{"compound": "Li₂BaSe₂", "space_group": "I4/mmm, #139", "method": "the RPA on the volume (on PBEsol's orbitals)", "RPA atomic volume [Å3/atom]": 22.68}
{"compound": "InGaSe₂", "space_group": "R3m, #160", "method": "G₀W₀@r2SCAN", "minimum direct G0W0 band gap (r2SCAN starting point) [eV]": 1.54, "energy difference between the lowest direct and fundamental quasiparticle gaps (G₀W₀, r²SCAN starting point) [eV]": 0.00}
{"compound": "BaMn2As2", "space_group": "P-3m1", "method": "r2SCAN+rVV10", "calculated smallest direct gap [eV]": 1.30}
{"compound": "BaNdMn₂O₆", "space_group": "P4/mmm, #123", "method": "GGA-PBE", "heat of formation [eV/atom]": -2.40}
{"compound": "Y₃Au₇In₂", "space_group": "Immm, #71", "method": "r²SCAN", "modulus of rigidity (G) [GPa]": 15, "E [GPa]": 43}
{"compound": "spinel Dy₂CdS₄", "method": "GW (G₀W₀@r2SCAN)", "remark": "4f levels left out", "calculated Eg [eV]": 2.58, "measured": "band gap 2.5 eV (spinel)"}
{"compound": "Ac2O2Te", "space_group": "P-3m1", "method": "r²SCAN", "density ρ [g/cm3]": 8.12, "energy relative to the most stable decomposition products [meV per atom]": 119, "cohesive energy of the solid [eV/atom]": 6.16}
{"compound": "Li₂MgGeS₄", "space_group": "Pmn2₁, #31", "method": "r²SCAN", "heat of formation [eV/atom]": -1.20}
{"compound": "Mg₂MnWO₆", "space_group": "R3, #146", "method": "r2SCAN+U", "calculated smallest direct gap [eV]": 2.58}
{"compound": "Tb₂NiMnO₆", "space_group": "P2₁/c, #14", "method": "r2SCAN+U", "remark": "4f moments left out", "maximum atomic magnetic moment μ_max [Bohr magnetons]": 2.71, "magnetization [T]": 0.53, "energetic preference for ferromagnetism over the lowest-lying alternative ordering [meV per magnetic atom]": 15}
{"compound": "Tl₂MgSnSe₄", "space_group": "I4̄2m, #121", "method": "r2SCAN+rVV10", "heat of formation [eV/atom]": -0.73}
{"compound": "MnCr₄GeSe₈", "space_group": "F4̄3m, #216", "method": "r²SCAN", "atomic volume [Å3/atom]": 22.2}